Calculated properties

At the PW6B95-D3(BJ)//ωB97X-D3(BJ) level, the vapor-phase oxidative addition (OA) step Mo(CH₂CHCHCH₂)₂ + HI → MoH(CH₂CHCHCH₂)₂I (remark: the same calculation in ωB97M-V missed its lab check on transition metals' reaction enthalpies; a species has a lower, rearranged form) shows a ΔrH(298 K) of -188.9 kJ/mol.
At the PW6B95-D3(BJ)//ωB97X-D3(BJ) level, gas-phase ligand exchange between PtHF₅ and BH₃ to form PtH₂F₄ and BH₂F (remark: not checked against measurements; a species has a lower, rearranged form; strong spin-orbit coupling is left out) shows a ΔrH(298 K) of -605.2 kJ/mol.
At the PW6B95-D3(BJ)//ωB97X-D3(BJ) level, the gas-phase reaction between IrCl₃ and SiCl₂ yielding the insertion product Ir(SiCl₃)Cl₂ (remark: the same calculation in ωB97M-V missed its lab check on transition metals' reaction enthalpies; strong spin-orbit coupling is left out) shows a ΔrH(298 K) of -312.3 kJ/mol.
According to PBE0-D3(BJ)//ωB97X-D3(BJ), the protonolysis reaction MoF₅ + HN(CH₃)₂ → Mo(N(CH₃)₂)F₄ + HF in the gas phase (remark: the same calculation in ωB97M-V missed its lab check on transition metals' reaction enthalpies) has a ΔrH(298 K) of -56.9 kJ/mol.
At the PW6B95-D3(BJ)//ωB97X-D3(BJ) level, the gas-phase reaction Mo(CO)5 + SiH(OSiH3)3 → MoH(Si(OSiH3)3)(CO)5 (second reactant: a molecular model of a hydride; surface modeled: silica) (remark: not checked against measurements; the bond is only partly broken in the product) shows a ΔrH(298 K) of -73.0 kJ/mol.
According to r²SCAN-D4//ωB97X-D3(BJ), the gas-phase ligand exchange ZrF4 + SiH2I2 → ZrF3I + SiH2FI (remark: not checked against measurements) has a ΔrH(298 K) of -16.8 kJ/mol.
According to ωB97M-V//ωB97X-D3(BJ), the gas-phase protolysis Co(EtCp)2 + CH3OH → Co(CH3O)(EtCp) + EtCpH (EtCpH: 1-ethylcyclopentadiene) (remark: this method missed its lab check on transition metals' reaction enthalpies) has a ΔrH(298 K) of 93.3 kJ/mol, a Gibbs free energy of the products relative to the reactants at 100 °C and 1 bar of 70.3 kJ/mol, a Gibbs free energy of the products relative to the reactants at 200 °C and 1 bar of 65.2 kJ/mol, a Gibbs free energy of the products relative to the reactants at 300 °C and 1 bar of 60.4 kJ/mol and a Gibbs free energy of the products relative to the reactants at 400 °C and 1 bar of 55.8 kJ/mol.
According to r²SCAN-D4//ωB97X-D3(BJ), the gas-phase protolysis PtF5I + HI → PtF4I2 + HF (remark: the same calculation in ωB97M-V missed its lab check on transition metals' reaction enthalpies; strong spin-orbit coupling is left out) has a ΔrH(298 K) of -129.6 kJ/mol.
According to r²SCAN-D4//ωB97X-D3(BJ), the gas-phase reaction HfH₃Cl + H₂ → HfH₄ + HCl (remark: the same calculation in ωB97M-V missed its lab check on transition metals' reaction enthalpies) has a ΔrH(298 K) of 221.9 kJ/mol.
At the r²SCAN-D4//ωB97X-D3(BJ) level, the protonolysis reaction WCl₆ + (CH₃)₃CNH₂ → W((CH₃)₃CNH)Cl₅ + HCl in the gas phase (remark: the same calculation in ωB97M-V missed its lab check on transition metals' reaction enthalpies) shows a ΔrH(298 K) of -0.2 kJ/mol.
According to r²SCAN-D4//ωB97X-D3(BJ), the gas-phase insertion Mo((CH3)3CN)2Cl2 + SiF2 → Mo((CH3)3CN)2(SiClF2)Cl (remark: the same calculation in ωB97M-V missed its lab check on transition metals' reaction enthalpies) has a ΔrH(298 K) of -161.8 kJ/mol.
According to PBE0-D3(BJ)//ωB97X-D3(BJ), the gas-phase ligand exchange Cu(P(CH3)3)(acac) + Al(CH3)3 → Cu(P(CH3)3)(CH3) + Al(acac)(CH3)2 (acac: acetylacetonate) (remark: not checked against measurements) has a ΔrH(298 K) of -112.1 kJ/mol.
At the r²SCAN-D4//ωB97X-D3(BJ) level, the gas-phase reaction SiH(CH₃)₃ + H₂ → SiH₂(CH₃)₂ + CH₄ shows a ΔrH(298 K) of -10.5 kJ/mol.
According to ωB97M-V//ωB97X-D3(BJ), the gas-phase protolysis Ru(CH3)Cp(CO)2 + HI → Ru(CH3)I(CO)2 + CpH (remark: this method missed its lab check on transition metals' reaction enthalpies) has a ΔrH(298 K) of 108.2 kJ/mol, a Gibbs free energy of the products relative to the reactants at 100 °C and 1 bar of 88.4 kJ/mol, a Gibbs free energy of the products relative to the reactants at 200 °C and 1 bar of 83.4 kJ/mol, a Gibbs free energy of the products relative to the reactants at 300 °C and 1 bar of 78.5 kJ/mol and a Gibbs free energy of the products relative to the reactants at 400 °C and 1 bar of 73.9 kJ/mol.
According to ωB97M-V//ωB97X-D3(BJ), the gas-phase protolysis Al(CH3)2F + HF → Al(CH3)F2 + CH4 has a ΔrH(298 K) of -184.5 kJ/mol, a Gibbs free energy of the products relative to the reactants at 100 °C and 1 bar of -178.0 kJ/mol, a Gibbs free energy of the products relative to the reactants at 200 °C and 1 bar of -176.3 kJ/mol, a Gibbs free energy of the products relative to the reactants at 300 °C and 1 bar of -174.4 kJ/mol and a Gibbs free energy of the products relative to the reactants at 400 °C and 1 bar of -172.3 kJ/mol.
According to ωB97M-V//ωB97X-D3(BJ), gas-phase ligand exchange between SnCl₂ and SiF₄ to form SnClF and SiClF₃ (remark: not checked against measurements) has a ΔrH(298 K) of 73.0 kJ/mol, a Gibbs free energy of the products relative to the reactants at 100 °C and 1 bar of 66.2 kJ/mol, a Gibbs free energy of the products relative to the reactants at 200 °C and 1 bar of 64.2 kJ/mol, a Gibbs free energy of the products relative to the reactants at 300 °C and 1 bar of 62.2 kJ/mol and a Gibbs free energy of the products relative to the reactants at 400 °C and 1 bar of 60.2 kJ/mol.
According to CCSD(T)//ωB97X-D3(BJ), the gas-phase protolysis GeH4 + CH3CH2OH → GeH3OCH2CH3 + H2 has a ΔrH(298 K) of -14.9 kJ/mol.
According to r²SCAN-D4//ωB97X-D3(BJ), gas-phase ligand exchange between TaHF₄ and AlH₃ to form TaH₂F₃ and AlH₂F (remark: not checked against measurements) has a ΔrH(298 K) of 3.4 kJ/mol.
According to ωB97M-V//ωB97X-D3(BJ), the gas-phase silylation Pt(CH₃)₂(COD) + SiHCl₃ → Pt(SiCl₃)(CH₃)(COD) + CH₄ (cod: 1,5-cyclooctadiene) (remark: not checked against measurements) has a ΔrH(298 K) of -137.1 kJ/mol, a Gibbs free energy of the products relative to the reactants at 100 °C and 1 bar of -126.7 kJ/mol, a Gibbs free energy of the products relative to the reactants at 200 °C and 1 bar of -123.0 kJ/mol, a Gibbs free energy of the products relative to the reactants at 300 °C and 1 bar of -119.2 kJ/mol and a Gibbs free energy of the products relative to the reactants at 400 °C and 1 bar of -115.2 kJ/mol.
At the r²SCAN-D4//ωB97X-D3(BJ) level, the protonolysis reaction ReCl₅ + (CH₃)₂NNH₂ → Re(CH₃N(CH₃)NH)Cl₄ + HCl in the gas phase (remark: the same calculation in ωB97M-V missed its lab check on transition metals' reaction enthalpies; strong spin-orbit coupling is left out) shows a ΔrH(298 K) of -71.7 kJ/mol.
According to r²SCAN-D4//ωB97X-D3(BJ), the gas-phase abstraction WOF4 + SiH3 → WOF3 + SiH3F (remark: the same calculation in ωB97M-V missed its lab check on transition metals' reaction enthalpies; strong spin-orbit coupling is left out) has a ΔrH(298 K) of -55.5 kJ/mol.
According to CCSD(T)//ωB97X-D3(BJ), gas-phase ligand exchange between SnCl₂ and Ga(CH₃)₃ to form Sn(CH₃)Cl and Ga(CH₃)₂Cl (remark: not checked against measurements) has a ΔrH(298 K) of 5.2 kJ/mol.
According to PW6B95-D3(BJ)//ωB97X-D3(BJ), the gas-phase ligand exchange WH2Br3 + SiH4 → WH3Br2 + SiH3Br (remark: not checked against measurements; strong spin-orbit coupling is left out) has a ΔrH(298 K) of 37.9 kJ/mol.
According to r²SCAN-D4//ωB97X-D3(BJ), the gas-phase silylation Co(Me-amd)2 + Si2H6 → Co(Me-amd)(SiH3) + SiH3N(C(CH3)(NCH3))(CH3) (Me-amd: N,N'-dimethylacetamidinate) (remark: not checked against measurements) has a ΔrH(298 K) of 73.8 kJ/mol.
At the PW6B95-D3(BJ)//ωB97X-D3(BJ) level, the gas-phase ligand exchange Sn(CH3)4 + AlCl3 → Sn(CH3)3Cl + Al(CH3)Cl2 (remark: not checked against measurements) shows a ΔrH(298 K) of 5.3 kJ/mol.
At the r²SCAN-D4//ωB97X-D3(BJ) level, the gas-phase reaction Hf(OH)₂Cl₂ + H₂O → Hf(OH)₃Cl + HCl (remark: the same calculation in ωB97M-V missed its lab check on transition metals' reaction enthalpies) shows a ΔrH(298 K) of 31.8 kJ/mol.
At the ωB97M-V//ωB97X-D3(BJ) level, the gas-phase protolysis Ir(EtCp)(CO)2 + HCOOH → Ir(HCOO)(CO)2 + EtCpH (EtCpH: 1-ethylcyclopentadiene) (remark: this method missed its lab check on transition metals' reaction enthalpies) shows a ΔrH(298 K) of 69.3 kJ/mol, a Gibbs free energy of the products relative to the reactants at 100 °C and 1 bar of 68.0 kJ/mol, a Gibbs free energy of the products relative to the reactants at 200 °C and 1 bar of 67.2 kJ/mol, a Gibbs free energy of the products relative to the reactants at 300 °C and 1 bar of 66.3 kJ/mol and a Gibbs free energy of the products relative to the reactants at 400 °C and 1 bar of 65.4 kJ/mol.
According to ωB97M-V//ωB97X-D3(BJ), the gas-phase abstraction Mo((CH3)3CN)2Cl2 + OH → Mo(CH3C(CH2)(CH3)N)((CH3)3CN)Cl2 + H2O (remark: this method missed its lab check on transition metals' reaction enthalpies; a species has a lower, rearranged form) has a ΔrH(298 K) of -61.0 kJ/mol, a Gibbs free energy of the products relative to the reactants at 100 °C and 1 bar of -68.1 kJ/mol, a Gibbs free energy of the products relative to the reactants at 200 °C and 1 bar of -70.1 kJ/mol, a Gibbs free energy of the products relative to the reactants at 300 °C and 1 bar of -72.3 kJ/mol and a Gibbs free energy of the products relative to the reactants at 400 °C and 1 bar of -74.5 kJ/mol.
At the ωB97M-V//ωB97X-D3(BJ) level, the abstraction reaction Ga(C₂H₅)₃ + F → Ga(CH₃CH)(C₂H₅)₂ + HF in the gas phase shows a ΔrH(298 K) of -169.5 kJ/mol, a Gibbs free energy of the products relative to the reactants at 100 °C and 1 bar of -179.2 kJ/mol, a Gibbs free energy of the products relative to the reactants at 200 °C and 1 bar of -182.1 kJ/mol, a Gibbs free energy of the products relative to the reactants at 300 °C and 1 bar of -185.0 kJ/mol and a Gibbs free energy of the products relative to the reactants at 400 °C and 1 bar of -187.9 kJ/mol.
At the PBE0-D3(BJ)//ωB97X-D3(BJ) level, the gas-phase protolysis Ti(N(CH3)2)2Cl2 + N2H4 → Ti(N(CH3)2)(NH2NH)Cl2 + HN(CH3)2 (remark: the same calculation in ωB97M-V missed its lab check on transition metals' reaction enthalpies) shows a ΔrH(298 K) of -22.8 kJ/mol.
According to PBE0-D3(BJ)//ωB97X-D3(BJ), gas-phase ligand exchange between MoF₅ and AlI₃ to form MoF₄I and AlFI₂ (remark: not checked against measurements) has a ΔrH(298 K) of -37.4 kJ/mol.
According to ωB97M-V//ωB97X-D3(BJ), gas-phase ligand exchange between RuH₃(O)F and SiH₄ to form RuH₄(O) and SiH₃F (remark: not checked against measurements; a species has a lower, rearranged form) has a ΔrH(298 K) of -143.9 kJ/mol, a Gibbs free energy of the products relative to the reactants at 100 °C and 1 bar of -143.9 kJ/mol, a Gibbs free energy of the products relative to the reactants at 200 °C and 1 bar of -143.8 kJ/mol, a Gibbs free energy of the products relative to the reactants at 300 °C and 1 bar of -143.7 kJ/mol and a Gibbs free energy of the products relative to the reactants at 400 °C and 1 bar of -143.6 kJ/mol.